{"formula": "In2MoO10Te2", "sg": "No. 14", "case": "vacant O site, lattice site 4e (0.39, 0.58, 1.0), growth environment where the defect forms most readily", "xc": "r2SCAN+rVV10 with HSE06 band edges", "remark": "further charges may be stable", "formation energy with the Fermi level at midgap [eV]": 0.92}
{"formula": "gallium(III) oxide", "sg": "No. 60", "case": "vacant Ga site, under the most favorable growth conditions for the defect", "xc": "r2SCAN with HSE06 band edges", "remark": "further charges may be stable", "formation energy with the Fermi level at midgap [eV]": 4.85}
{"formula": "luzonite Ga0.75Al0.25As", "sg": "No. 215", "case": "Mg-on-Al substitution, under the most favorable growth conditions for the defect", "xc": "r2SCAN with HSE06 band edges", "formation energy with the Fermi level at midgap [eV]": 0.37}
{"formula": "chalcopyrite CdSb2Si", "case": "interstitial H atom, under the most favorable growth conditions for the defect", "xc": "r2SCAN+rVV10 with HSE06 band edges", "formation energy with the Fermi level at midgap [eV]": 1.42}
{"formula": "In2TeO6", "sg": "P321", "case": "Cr on In's site, site 3f at 0.71 0 0.5, in the growth that favours it most", "xc": "r2SCAN with HSE06 band edges", "remark": "further charges may be stable", "formation energy with the Fermi level at midgap [eV]": -0.11}
{"formula": "vanadium(V) oxide", "sg": "No. 62", "case": "interstitial Li atom, at the chemical potentials of the host's decomposition phases", "xc": "r2SCAN+rVV10 with HSE06 band edges", "remark": "further charges may be stable", "formation energy with the Fermi level at midgap [eV]": -0.65}
{"formula": "InGa3N4", "sg": "Cm", "case": "In vacancy, in equilibrium with the phases into which the crystal would decompose", "xc": "r2SCAN with HSE06 band edges", "remark": "further charges may be stable", "formation energy with the Fermi level at midgap [eV]": 5.80}
{"formula": "NdS2Tl", "sg": "No. 166", "case": "Tb-on-Nd substitution, under the most favorable growth conditions for the defect", "xc": "r2SCAN+rVV10 with HSE06 band edges", "formation energy with the Fermi level at midgap [eV]": 0.04}